crystal, method, remark, log10 kf(200 °C) in s⁻¹, log10 kf(300 °C) in s⁻¹, log10 kf(400 °C) in s⁻¹, "lg(k_rev/s⁻¹) at 300 °C, site-normalised, unit coverages"
CH3C(C)CHC(CH)CH3* → CH3C(CH)CHC(C)CH2* + H* on Ru(10-15), harmonic transition-state theory on optB88-vdW//rev-vdW-DF2, the same calculation in rev-vdW-DF2 missed its lab check on barriers, 12.2, 12.3, 12.4, 8.2
reaction Mo(CH3NCH2)(N(CH3)2)3* → Mo(N(CH3)2)3* + CH3NCH2* on Mo(321), harmonic transition-state theory on r2SCAN+rVV10//rev-vdW-DF2, the same calculation in rev-vdW-DF2 missed its lab check on barriers, 9.4, 9.8, 10.1, -7.6